First-principles data

formula & space group & system & functional & remark & result \\
\hline
(0001) face of ruthenium with 25% of its hcp hollows filled by oxygen in a 2×2 superstructure & - & surface Ru atom (bonded to O and 9 Ru, and to Ru of the adsorbate; 1.1 Å below the adsorbate-free surface's top heavy atom; one of 2 alike) beside intact adsorbed (benzene)(1,3-cyclohexadiene)ruthenium, adsorbate coverage of 0.99 per nm² & RPBE ΔSCF on r2SCAN+rVV10 geometries & its lab check passed, but had no case like this; partly dissociated, with a bond stretched by over 18%; at best metastable, as a reacted form is lower & core-level Ru 3d5/2 binding energy (from the Fermi level, calibrated to one measured line) 280.05 eV; core-level Ru 3d5/2 binding-energy shift (relative to the substrate's own line) 0.06 eV \\
(0001)-oriented α-Al2O3 with a hydroxylated surface (15.3 bridging OH sites/nm²) & - & band of the O-H stretch of weakly hydrogen-bonded OH bonded to two Al (the 3rd highest in wavenumber of 3 such; one mode per cell) at the reacting site after the step Ru(dmbd)(CO)3 → Ru(dmbd)(CO)2* + CO (dmbd = 2,3-dimethylbutadiene), 1.4 nm² supercell & rev-vdW-DF2 & not checked against measurements; the product may have lower forms & infrared intensity (per cell, field normal to the surface) 160 km/mol \\
cubic diamond (carbon) & - & NV center (V_C–N_C), charge 0, spin 1/2, about Cs symmetry, nucleus: C with 3 C at 1.49 to 1.51 Å, 2.68 Å from the atom with the most spin & PBEsol on HSE06 geometries & may be spin-contaminated & isotropic ¹³C hyperfine coupling a -80.0 MHz; axial ¹³C hyperfine coupling b (A∥ = a + 2b) -27.0 MHz; net spin on the atom (in its Voronoi cell) -0.253 electrons \\
gaseous Sb4 & - & name: tetraantimony & G0W0@ωB97X-D3(BJ)//ωB97X-D3(BJ) & not checked against measurements & binding energy of occupied level 2 (counted from the highest, with levels of like energy grouped) 8.9 eV; binding energy of occupied level 3 (counted from the highest, with levels of like energy grouped) 9.9 eV; binding energy of occupied level 4 (counted from the highest, with levels of like energy grouped) 15.0 eV; binding energy of occupied level 5 (counted from the highest, with levels of like energy grouped) 20.4 eV \\
subsurface interstitial H under the ferromagnetic Co(0001) surface & - & the most weakly bound atom of an adsorbed layer of 10.5 H atoms/nm² (5 per cell), with the others left on the surface, most stable site 2.15 to 4.3 Å deep & rev-vdW-DF2 & - & vibrational frequency of H in the fixed host (lowest of three modes) 928 cm⁻¹; vibrational frequency of H in the fixed host (middle of three modes) 953 cm⁻¹; vibrational frequency of H in the fixed host (highest of three modes) 963 cm⁻¹ \\
H-passivated Si(100)-2×1 surface made up of H–Si–Si–H dimers & - & band of the antisymmetric C-H stretch of CH3 bonded to O (4 modes per cell) at the reacting site after the step Si-H* + SiPh(OMe)3 → Si-SiPh(OMe)2* + MeOH, 1.2 nm² supercell & rev-vdW-DF2 & the product may have lower forms & mean length of the stretching bonds 1.103 Å \\
bare rutile-phase TiO2 (110) substrate & - & O atom (in C5H7O2; bonded to C, and to Ti of the surface; one of 2 alike) of reacted acetylacetone (enol) (split into C5H7O2 (on Ti) and H (on O)), adsorbate coverage of 0.87 per nm² & PBEsol ΔSCF on r2SCAN+rVV10 geometries & other products may be lower & core-level O 1s binding energy (from the vacuum level of the adsorbate-free surface, calibrated to one measured line) 537.47 eV; core-level O 1s binding-energy shift (relative to the substrate's own line) 1.36 eV \\
P42/nmc tetragonal Hf0.5Zr0.5O2 containing 12.5% scandium and 6.25% molybdenum on the metal sites & - & zero external stress, random alloy modelled by one Hf13Zr13Sc4Mo2O64 SQS & DFT-HSE06 & not checked against measurements; the tetragonal cell is distorted, and is tetragonal only on average & mean optical permittivity 4.63 \\
Li and Al co-doped wurtzite ZnO (16.7% and 16.7% of cation sites, respectively) & - & no applied stress, one quasirandom Zn32Li8Al8O48 supercell, single-domain homogeneous reversal by way of the h-BN-type structure & DFT (LDA) & the same calculation in r2SCAN+rVV10 missed its lab check; real films switch at far lower fields & intrinsic coercive field from the path's steepest slope (forward) 13.7 MV/cm; intrinsic coercive field from the path's steepest slope (backward) 15.6 MV/cm \\
pristine (111) facet of Al & - & ordered monolayer of the carboxylic acid C3H6O2 (R-COOH → RCOO* + ½ H2, R = ethyl), molecular coverage 4.84 nm⁻², 1 per periodic cell & BEEF-vdW on rev-vdW-DF2 geometries & this kind of calculation missed its lab check; such changes were mostly too negative; a thicker slab binds a little more weakly & change in work function on coating -1.66 eV \\
wurtzite-phase CdS (P6_3mc) with an Br concentration of 2.8×10²⁰ cm⁻³ (1.39% of the S sites) & - & periodic doping, neutral charge state, lattice vectors held at pristine r2SCAN+rVV10 values, SOC off & LAK on r2SCAN geometries & the same calculation in HSE06 missed its lab check & calculated change in the band gap on doping (between the host-like band edges) -0.007 eV \\
an adlayer of cod on Ir(100) & - & 1.86 nm² cell, cod: 1,5-cyclooctadiene & RPBE//rev-vdW-DF2 & not checked against measurements; at best metastable in rev-vdW-DF2 & mean adsorption energy per adsorbate (negative if bound) (2.1 per nm²) -0.34 eV \\
AlF3 in the amorphous phase & - & ligand transfer F* + AlH(CH3)2 → H* + AlF(CH3)2, which hands H to a top Al atom (originally bonded to 5 F), surface unit cell of 1.39 nm² & r2SCAN+rVV10 & not checked against measurements; one site of one small amorphous model & energy of the most strongly bound state found (relative to the separated reactants) -2.21 eV; reaction energy (from the most strongly bound state found to the separated products) 2.07 eV \\
cubic ZnS:I (F-43m) with I_S on 3.12% of S sites, 8.0×10²⁰ cm⁻³ & - & neutral dopant in a -43m configuration, repeated periodically, cell clamped at the dopant-free r2SCAN lattice & DFT-r2SCAN & not checked against measurements & mean nearest-neighbor distance of I 2.743 Å; displacement of I from the lattice site 0.00 Å; mean nearest-neighbor distance of the replaced atom in the undoped host 2.334 Å \\
zircon-type hafnium silicate & - & Fe atom occupying a Hf lattice site (Fe_Hf), charge 0, spin 3, about C1 symmetry, nucleus: O with 1 Si at 1.67 Å and 1 Hf at 2.14 Å, 2.8 Å from the atom with the most spin & DFT-HSE06 & the ground state is unsure & principal ¹⁷O hyperfine value (smallest in size) 10.5 MHz; principal ¹⁷O hyperfine value (middle in size) 10.8 MHz; principal ¹⁷O hyperfine value (largest in size) -46.4 MHz; core-polarization part of the isotropic ¹⁷O hyperfine coupling 15.8 MHz \\
3C-SiC & F-43m & Fe on Si's site, 3C polytype, charge +1, spin 1/2, about D2d symmetry, nucleus: Si with 4 C at 1.88 to 1.89 Å, 5.34 Å from the atom with the most spin, mean of 4 alike & DD-PBE0 on HSE06 geometries & the ground state is unsure; may be spin-contaminated; the isotropic part lacks core polarization & isotropic ²⁹Si hyperfine coupling a -1.16 MHz; axial ²⁹Si hyperfine coupling b (A∥ = a + 2b) -0.11 MHz \\
slab model of the monoclinic Hf0.5Zr0.5O2 (-111) surface (P21/c, free-standing, 6 cation layers) & - & Hf and Zr in alternate planes, bare, doped with 1 Ce for Hf per 44 Å² cell, dopants in the second cation layer & r2SCAN on r2SCAN+rVV10 geometries & not checked against measurements & solution energy (taking up fluorite CeO2 and giving off monoclinic HfO2) 0.884 eV per Ce; change on doping in the vacuum-level step (face near the dopants minus far face) -0.04 eV \\
amorphous In-Ga-Zn oxide (In:Ga:Zn = 2:1:3) & - & O atom (bonded to 2 In and 2 Zn; 2.88 Å from the defect) at an O vacancy (charge 0; the missing O was bonded to 3 In and 1 Zn; nearest metals In at 2.2 Å, In at 2.3 Å, Zn at 2.4 Å, Zn at 3.2 Å and Zn at 3.2 Å) & HSE06 on r2SCAN geometries & such values missed their lab check; a learned potential made the glass; it may ionize in a larger cell; includes a lasting rearrangement of the glass & quadrupole coupling C_Q of ¹⁷O 3.88 MHz \\
shorted capacitor of polar (Pca21) ZrO2 (001) on Ti-ended TiN(111) and under Mo(110) & - & 8 cation planes thick, rock-salt TiN and bcc Mo strained to fit the film, abrupt single-domain model, polarization counted from cubic fluorite, at the top electrode & TASK on r2SCAN+rVV10 geometries & the same calculation in r2SCAN+rVV10 missed its lab check; a band edge is near the Fermi level in r2SCAN+rVV10, so carriers may spill into the film; electrons in the film probably pin an interface's barrier; includes any change in the interface's bonding & change in the electron barrier on polarization switching (pointing away from the electrode minus toward it) -0.20 eV \\
wurtzite AlN & P63mc & As on Al's site, net spin 0 μB at charge +2 and 1 μB at charge +1 & DFT-r2SCAN & one charge is never the lowest (negative U); such values missed their lab check & relaxation energy (charge +2, from the geometry of charge +1) 1.38 eV; Huang Rhys factor (charge +2, from the geometry of charge +1) 17; effective phonon energy (charge +2, along the +2/+1 configuration coordinate) 78 meV; relaxation energy (charge +1, from the geometry of charge +2) 1.27 eV; Huang Rhys factor (charge +1, from the geometry of charge +2) 18; effective phonon energy (charge +1, along the +2/+1 configuration coordinate) 65 meV \\
non-crystalline In2O3 & - & O atom (neighbours In at 2.05 Å (which has 5 O), In at 2.07 Å (5 O), In at 2.09 Å (6 O)), defect-free, melt-quenched sample 6 & HSE06 ΔSCF on r2SCAN geometries & not checked against measurements; a learned potential made the glass & core-level O 1s binding-energy shift (relative to its element's mean in the defect-free film) -0.42 eV \\
bare GaN(10-10) & - & ordered monolayer of the thiol C10H5F17S (R-SH → RS* + H*, R = 1H,1H,2H,2H-perfluorodecyl, H* on a surface anion), 2.43 molecules per nm², 2 per cell & r2SCAN+rVV10 on rev-vdW-DF2 geometries & this kind of calculation missed its lab check; such changes were mostly too negative & change in work function on coating (the step in the vacuum level, with no band bending) 0.26 eV \\
(0001)-oriented β-Si3N4 with 6.0 NH2 and 6.0 NH surface species per nm² & - & band of the Si-N stretch of NH2 bonded to Si (mixed with the antisymmetric Si-N stretch of NH bonded to two Si; 3 modes per cell) at the reacting site after the step N-H* + N-Hf(NH2)3* → (N)2Hf(NH2)2* + NH3 (earlier: HfCl4 binds at N-H and loses Cl as HCl, then NH3 replaces the grafted group's Cl with NH2, releasing HCl (three times)), 1.5 nm² supercell & DFT-PBEsol & such values missed their lab check in r2SCAN+rVV10; the product may have lower forms; less sure, as it couples to atoms that were held & harmonic wavenumber (intensity-weighted mean) 839 cm-1 \\
Cl diffusion along the Σ13 (431)[-111] symmetric tilt grain boundary in bcc Mo & - & - & DFT-r2SCAN & this method missed its lab check & segregation energy from its most stable site in bulk Mo (negative if bound) -1.74 eV \\
InP (indium phosphide) & F-43m & Si on P's site at the In core of the 90° Shockley partial, Burgers vector 1/6⟨112⟩, line along ⟨110⟩, glide plane (111), core structure: glide set, with the double-period reconstruction, one defect per 16.7 Å of line & DFT-r2SCAN & this method missed its lab check in Si & binding energy to the dislocation (positive if they attract, charge 0) 0.86 eV \\
bare β-Mo2N(001) & - & ordered monolayer of the carboxylic acid C5H10O2 (R-COOH → RCOO* + ½ H2, R = butyl), 3.69 molecules per nm², 2 per cell & optB88-vdW on rev-vdW-DF2 geometries & not checked against measurements; r2SCAN+rVV10's magnetism here may be an artefact; noisy by about 0.05 eV & work function of the uncoated surface 4.15 eV \\
surface reaction Si2H6* → SiH3SiH2* + H* on silicon-terminated tetragonal WSi2(112) precovered with 4.8 CH3/nm² & - & 1.24 nm² surface supercell & optB88-vdW//rev-vdW-DF2 & the same calculation in rev-vdW-DF2 missed its lab check on clean surfaces' barriers & activation barrier from the adsorbed reactant 0.79 eV; energy of the transition state relative to the gas-phase reactant 0.44 eV; energy of the transition state less that on the clean surface, both relative to the gas 0.53 eV \\
quartz (silica) & P3_221 & H-S pair (H_i–S_O), spin state with total moment 1 μB for defect charge 0 and 0 μB for defect charge -1, metastable form of the defect at charge 0 & DFT-r2SCAN & one charge is never the lowest (negative U); such barriers missed their lab check, and real ones can be far lower & classical capture barrier from the configuration-coordinate curves (electron capture at charge 0) 1.88 eV; Marcus capture barrier (electron capture at charge 0) 0.83 eV; Marcus capture barrier (hole capture at charge -1) 0.69 eV \\
gas-phase ligand exchange Ir(EtCp)(CO)2 + Al(CH3)3 → Ir(CH3)(CO)2 + Al(EtCp)(CH3)2 & - & - & PBE0-D3(BJ)//ωB97X-D3(BJ) & not checked against measurements & transition-state enthalpy at 298 K (relative to the separated reactants, singlet path, step 1 of 2) 98.8 kJ/mol \\
In-Ga-Zn oxide (amorphous, 3:1:2 metal atomic ratio) & - & O atom (bonded to 1 In and 3 Zn; 3.48 Å from the defect) at an O vacancy holding one H (charge -1; as H on metal; the missing O was bonded to 1 In, 1 Ga and 2 Zn; nearest metals Ga at 2.0 Å, Zn at 2.1 Å, Zn at 2.1 Å, In at 2.5 Å and Ga at 3.3 Å) & HSE06 on r2SCAN geometries & such values missed their lab check; a learned potential made the glass; it may ionize in a larger cell; metals trap two of the electrons, and in HSE06 such forms are almost never as stable as charge +1 & quadrupole coupling C_Q of ¹⁷O -2.60 MHz \\
reaction Pt(CH3)2(cod)(g) + 20 N2O(g) → Pt(s) + 10 CO2(g) + 9 H2(g) + 20 N2(g) & - & cod: 1,5-cyclooctadiene & rev-vdW-DF2 & this method missed its lab check, putting depositions too far uphill & electronic reaction energy -44.12 eV; reaction free energy with each gas at 1 bar (200 °C) -58.53 eV; reaction free energy with each gas at 1 bar (300 °C) -61.00 eV; reaction free energy with each gas at 1 bar (400 °C) -63.54 eV \\
clean VN(100) & - & recoil ejection of V from the surface, outward normal impulse on the vanadium atom, bound to the surface via 5 nitrogen neighbors and recessed 0.33 Å from the highest atom, recoil energy 8.125 eV, one trajectory in a 0.67 nm² cell at 0 K & r2SCAN molecular dynamics & - & kinetic energy of the V along the normal (at 110.62 fs) 0.71 eV; kinetic energy of the V along the normal (at 141.49 fs) 0.51 eV \\